We ran AM05 on GeSe$_2$ (I4$_1$/amd, tetragonal) and found that its minimum optical phonon frequency ω$_{min}$ at the Γ point (imaginary modes negative) is -37.79 1/cm. We ran Stillinger-Weber (force field) on CdHgZnTe$_3$ (Cm, monoclinic) and found that its minimum optical phonon frequency ω$_{min}$ at the Γ point (imaginary modes negative) is 53.61 1/cm. We ran optB88-vdW on 1T-TaS$_2$ and found that its minimum optical phonon frequency ω$_{min}$ at the Γ point (imaginary modes negative) is 211.7 1/cm. When L21 TiCu$_2$Al (+1.6% biaxial strain in the (001) plane) is calculated with HISS, the minimum optical phonon frequency ω$_{min}$ at the Γ point (imaginary modes negative) is 146.9 1/cm. When HfPtS4 (P-3m1) is calculated with r2SCAN+D3(BJ), the minimum optical phonon frequency ω$_{min}$ at the Γ point (imaginary modes negative) is 27.17 1/cm. When NiWO4 (P-1) is calculated with HSE06 hybrid DFT (remark: not the ground state), the minimum optical phonon frequency ω$_{min}$ at the Γ point (imaginary modes negative) is 95.67 1/cm. We ran DFT (PBEsol) on AgCu$_2$Sn (P4mm, tetragonal) and found that its minimum optical phonon frequency ω$_{min}$ at the Γ point (imaginary modes negative) is 69.27 1/cm. When LaLuZrGa$_2$ (I-4m2, tetragonal) (at 2 GPa) is calculated with r2SCAN meta-GGA, the minimum optical phonon frequency ω$_{min}$ at the Γ point (imaginary modes negative) is 82.14 1/cm. We ran DFT (PBEsol) on GeSiC2 (R3m) (+0.5% uniaxial strain along [0001]) and found that its minimum optical phonon frequency ω$_{min}$ at the Γ point (imaginary modes negative) is 164.8 1/cm, its Tr(κ$_L$)/3 at 300 K is 184.8 W/(m K), its lattice thermal conductivity perpendicular to the c axis at 300 K is 211.6 W/(m K), its lattice thermal conductivity κ$_L$ along c at 300 K is 131.1 W/(m K) and its κ$_l$,avg (300 K, no isotope scattering) is 235.7 W/(m K). We ran PET-OMat-S (machine-learned potential) on Rb$_2$Pt$_3$Se$_4$ (Fmmm, orthorhombic) and found that its minimum optical phonon frequency ω$_{min}$ at the Γ point (imaginary modes negative) is 43.18 1/cm. We ran r2SCAN meta-GGA on chalcopyrite ZnGeSb$_2$ (I-42d, tetragonal) (-1.5% biaxial strain in the (001) plane) and found that its minimum optical phonon frequency ω$_{min}$ at the Γ point (imaginary modes negative) is 53.53 1/cm. We ran PET-OMat-S (machine-learned potential) on Mg4N2ClI (R-3m) and found that its minimum optical phonon frequency ω$_{min}$ at the Γ point (imaginary modes negative) is 48.71 1/cm. When ordered Mg$_{0.75}$Hg$_{0.25}$S (P-43m, cubic) is calculated with DFT (PBEsol), the minimum optical phonon frequency ω$_{min}$ at the Γ point (imaginary modes negative) is 53.17 1/cm, the mean electronic dielectric constant ε$_∞$ is 5.180, the long-wavelength index of refraction (isotropic average) is 2.276 and the birefringence (n$_e$ − n$_o$) is 0.000. We ran PET-OMat-S (machine-learned potential) on CaSn$_2$ (P-3m1, trigonal) and found that its minimum optical phonon frequency ω$_{min}$ at the Γ point (imaginary modes negative) is 118.2 1/cm. When BaCdBO$_3$F (P-6, hexagonal) (on the lattice of BaZnBO3F) is calculated with r2SCAN meta-GGA, the minimum optical phonon frequency ω$_{min}$ at the Γ point (imaginary modes negative) is 76.40 1/cm, the mean electronic dielectric constant ε$_∞$ is 3.074, the long-wavelength index of refraction (isotropic average) is 1.753 and the birefringence (n$_e$ − n$_o$) is -0.045. We ran r2SCAN+rVV10 on PtTa$_2$S$_3$Se$_3$ (P3m1, trigonal) and found that its minimum optical phonon frequency ω$_{min}$ at the Γ point (imaginary modes negative) is 18.99 1/cm. When Pb$_2$BiInS$_5$ (Cmc2$_1$, orthorhombic) is calculated with HSE06 hybrid DFT, the minimum optical phonon frequency ω$_{min}$ at the Γ point (imaginary modes negative) is 16.39 1/cm. We ran r2SCAN meta-GGA on Bi$_2$TlO$_4$F (C2/m, monoclinic) and found that its minimum optical phonon frequency ω$_{min}$ at the Γ point (imaginary modes negative) is 50.81 1/cm, its mean electronic dielectric constant ε$_∞$ is 5.913 and its long-wavelength index of refraction (isotropic average) is 2.432. When CsPbAlCl$_6$ (P312, trigonal) is calculated with r2SCAN meta-GGA, the minimum optical phonon frequency ω$_{min}$ at the Γ point (imaginary modes negative) is -35.64 1/cm, the mean electronic dielectric constant ε$_∞$ is 2.667, the long-wavelength index of refraction (isotropic average) is 1.633 and the birefringence (n$_e$ − n$_o$) is -0.152. When HfBe$_2$ (P6/mmm, hexagonal) is calculated with DFT (PBEsol), the minimum optical phonon frequency ω$_{min}$ at the Γ point (imaginary modes negative) is 369.0 1/cm. We ran r2SCAN+D3(BJ) on P2SSe2 (C2/m) (on the lattice of As2SSe2) and found that its minimum optical phonon frequency ω$_{min}$ at the Γ point (imaginary modes negative) is -132.7 1/cm. When TaNbMoP$_3$ (R3, rhombohedral) is calculated with r2SCAN meta-GGA, the minimum optical phonon frequency ω$_{min}$ at the Γ point (imaginary modes negative) is 168.2 1/cm. We ran SevenNet-l3i5 (machine-learned potential) on Zr$_3$TiN (Pm-3m, cubic) and found that its minimum optical phonon frequency ω$_{min}$ at the Γ point (imaginary modes negative) is 91.00 1/cm. When Al$_2$STe$_2$ (Imm2, orthorhombic) is calculated with DFT (PBEsol), the minimum optical phonon frequency ω$_{min}$ at the Γ point (imaginary modes negative) is 71.12 1/cm, the mean electronic dielectric constant ε$_∞$ is 7.194 and the long-wavelength index of refraction (isotropic average) is 2.682. When Ba$_2$AgAuO$_4$ (C2/m, monoclinic) is calculated with HSE06 hybrid DFT, the minimum optical phonon frequency ω$_{min}$ at the Γ point (imaginary modes negative) is 44.32 1/cm. When CoAl3 (Cmcm) is calculated with DFT (PBEsol), the minimum optical phonon frequency ω$_{min}$ at the Γ point (imaginary modes negative) is 154.4 1/cm, the electron-phonon coupling constant λ is 0.338 and the average distance an electron travels between collisions at 300 K is 7.810 nm. We ran DFT (PBEsol) on ZrTa$_2$AlC$_2$ (P6$_3$/mmc, hexagonal) and found that its minimum optical phonon frequency ω$_{min}$ at the Γ point (imaginary modes negative) is 56.93 1/cm, its basal-plane ρ$_e$-ph at 300 K is 13.44 μΩ cm, its c-axis resistivity due to electron-phonon scattering at 300 K is 51.47 μΩ cm, its electron-phonon coupling constant λ is 0.251 and its average distance an electron travels between collisions at 300 K is 11.58 nm. When SnPbGe$_2$ (P-4m2, tetragonal) is calculated with DFT-LDA, the minimum optical phonon frequency ω$_{min}$ at the Γ point (imaginary modes negative) is 37.41 1/cm. We ran PET-OMat-S (machine-learned potential) on CdSnZn$_2$Te$_4$ (I-4, tetragonal) (+1.5% uniaxial strain along [001]) and found that its minimum optical phonon frequency ω$_{min}$ at the Γ point (imaginary modes negative) is 46.49 1/cm. When Sn$_3$Si$_5$GeC$_3$ (Cm, monoclinic) (-1.5% biaxial strain in the (001) plane) is calculated with r2SCAN meta-GGA, the minimum optical phonon frequency ω$_{min}$ at the Γ point (imaginary modes negative) is 102.8 1/cm. When B$_5$PAs$_3$Sb (R3m, rhombohedral) is calculated with r2SCAN meta-GGA, the minimum optical phonon frequency ω$_{min}$ at the Γ point (imaginary modes negative) is 86.52 1/cm, the Tr(κ$_L$)/3 at 300 K is 228.4 W/(m K), the lattice thermal conductivity perpendicular to the c axis at 300 K is 299.5 W/(m K) and the κ$_l$,avg (300 K, no isotope scattering) is 256.8 W/(m K). We ran r2SCAN meta-GGA on Co$_4$CuAgAl$_2$ (Cmmm, orthorhombic) (+3% biaxial strain in the (001) plane) and found that its minimum optical phonon frequency ω$_{min}$ at the Γ point (imaginary modes negative) is 81.70 1/cm.